Simulation summary

[B3LYP-D4/C-PCM] the first transition state in the aqueous cleavage of the Ge-O bond of Ge(OGeH3)2(OH)-OGeH3 (a cluster model of GeO2) by H2O2 (keeping its O-O bond), 3 further explicit waters, etchant at 1 mol/L, associative path; at this point: Ge-O forms and 2 H transfers: Ge–O(leaving group) distance = 1.824 Å, modulus of the imaginary frequency ωi = 617 1/cm, Ge···O distance for the bond being formed = 2.021 Å, angle θ between the incipient bond and the bond to the leaving group (LG) = 84 °
[ωB97X-D3(BJ)] transition state of the gas-phase ligand exchange Al(CH3CH(CH3)O)(CH3)2 + GeH4 → AlH(CH3)2 + GeH3OCH(CH3)2, via the spin-singlet route: incipient Ge–O bond distance = 2.04 Å, Mayer bond order of the developing germanium–oxygen bond = 0.42
[B3LYP-D4/C-PCM] fourth transition state in the aqueous cleavage of the Ge-O bond of GeF3-OSi(OH)3 (a cluster model of a silicate of Ge) by H2O2 (keeping its O-O bond), 3 further explicit waters, etchant at 1 mol/L, associative path; at this point: Ge-O breaks: Ge–O(leaving group) distance = 2.761 Å, modulus of the imaginary frequency ωi = 61 1/cm
[B3LYP-D4/C-PCM] the intermediate in the aqueous cleavage of the Ge-O bond of Ge(GeH3)2(OH)-OGeH3 (a cluster model of germanium's native oxide) by HF2⁻, 3 further explicit waters, etchant at 1 mol/L, associative path; at this point: adduct: Ge–O(leaving group) distance = 2.033 Å, Ge–F distance to the incoming group = 2.073 Å, ∠(new bond, bond to LG) = 171 °
[B3LYP-D4/C-PCM] intermediate in the aqueous cleavage of the Ge-O bond of Ge(GeH3)3-OGeH3 (a cluster model of germanium's native oxide) by HF with H3O⁺, 3 further explicit waters, etchant at 1 mol/L, its parts already together, associative path; at this point: adduct: Ge–O(leaving group) distance = 2.413 Å, Ge–F distance to the incoming group = 1.991 Å, ∠(new bond, bond to LG) = 179 °
[B3LYP-D4/C-PCM] the third transition state in the aqueous cleavage of the Ge-O bond of Ge(OH)3-OSiH3 (a cluster model of SiGe's oxide) by oxalic acid, 3 further explicit waters, etchant at 1 mol/L, associative path; at this point: Ge-O forms and 3 H transfers: Ge–O(leaving group) distance = 1.801 Å, modulus of the imaginary frequency ωi = 507 1/cm, Ge···O distance for the bond being formed = 2.315 Å, angle θ between the incipient bond and the bond to the leaving group (LG) = 170 °
[B3LYP-D4/C-PCM] second transition state in Ge-O bond breaking of Ge(OH)3-OGe(OH)3 (a GeO2 cluster) by H3O⁺-driven acid hydrolysis in water, no further explicit waters, etchant at 1 mol/L, associative path; at this point: Ge-O breaks: Ge–O(leaving group) distance = 2.536 Å, modulus of the imaginary frequency ωi = 39 1/cm
[B3LYP-D4/C-PCM] fourth transition state in the aqueous cleavage of the Ge-O bond of Ge(OH)2F-OSiH3 (a cluster model of SiGe's oxide) by OH⁻, 3 further explicit waters, etchant at 1 mol/L, associative path; at this point: Ge-O breaks: Ge–O(leaving group) distance = 2.775 Å, modulus of the imaginary frequency ωi = 90 1/cm